Calculated properties

hybrid DFT (HSE06) predicts that KCuH3 (No. 139) (same cell size and shape as KAuH3) has a calculated band gap of 2.4 eV.